DFT results

| crystal | system | theory | remark | isotropic hyperfine parameter a(⁶⁹Ga) [MHz] | dipolar hyperfine coupling T(⁶⁹Ga) (A∥ = A_iso + 2T) [MHz] |
|---|---|---|---|---|---|
| beta-Ga2O3 | Hf–vacancy complex (Hf_Ga–V_Ga), charge -1, spin 1/2, on the Ga site with 4 O at a mean 1.84 Å and the Ga site with 4 O at a mean 1.84 Å, about Cs symmetry, nucleus: Ga with 4 O at 1.83 to 1.86 Å, 3.27 Å from the atom with the most spin, mean of 2 alike | HSE06 | this charge is never the stable one; the isotropic part lacks core polarization | -3.51 | 0.40 |
| zincblende AsGa | Mn atom occupying a Ga lattice site (Mn_Ga), charge -1, spin 5/2, about Td symmetry, nucleus: Ga with 4 As at 2.44 to 2.46 Å, 8.03 Å from the atom with the most spin, mean of 12 alike | HSE06 | the isotropic part lacks core polarization | 1.56 | 0.07 |